Calculated properties

Q: What does LDA give for Tl2SnTe3 (#12) ((001) biaxial strain, ε = -2.4%)?
A: The E_strain is 6.076 meV/atom and the direction-averaged in-plane stress σ_ip (positive for tension) is -1.227 GPa.

Task: estimate the LDA result for NaAu2Ag2P4 (#164).
Answer: heat of formation 0.03 eV/atom

Q: What does SevenNet-l3i5 (machine-learned potential) give for Al3Ni2 (R-3m) (+1% biaxial strain in the (11-20) plane)?
A: The V/N is 13.7 Å^3/atom.

Task: estimate the LAK result for Ta5Pt3Si8 (#6) (remark: doubtful: it includes the strain energy of another functional's geometry).
Answer: heat of formation -0.32 eV/atom